First-principles data

bare W(110) versus amorphous Si3N4 with 4.3 NH2 and 4.3 NH per nm², initial uptake of tris(tert-butoxy)(hydroxy)silane with no inhibitor, at 10 Pa precursor
functional: transition-state theory on optB88-vdW//r2SCAN+rVV10 (no better than guessing on published processes)
remark: r2SCAN+rVV10 missed its lab check on sticking probabilities; first steps on ideal surfaces, not a film's selectivity; one patch of a glass that a learned potential made; the limits are for a further step that takes 1 s or no time; the slab has a lower form; this approach missed its lab check on selectivity; uptake on Si3N4 may be too low
lower limit of log10 of the uptake-rate ratio W(110)/Si3N4 at 250 °C: 0.1
lower limit of log10 of the uptake-rate ratio W(110)/Si3N4 at 350 °C: 0.6
upper bound on log10 of the uptake-rate ratio, W(110) to Si3N4, at 250 °C: 1.1
upper bound on log10 of the uptake-rate ratio, W(110) to Si3N4, at 350 °C: 4.1